DFT results

At the DFT (PBEsol) level, a neutral Ga interstitial in Ga3In2Sb5 in Cm (30-atom supercell, elemental reference states) (remark: doubtful: it relaxed to a cell whose proportions differ from the given one's by over 8%) shows an E_f of 1.34 eV.

According to MACE-MPA-0 (machine-learned potential), a neutral Ga-on-Sb antisite in zinc-blende GaSb in F-43m (32-atom cell, Sb-rich) has an E_f of 1.08 eV.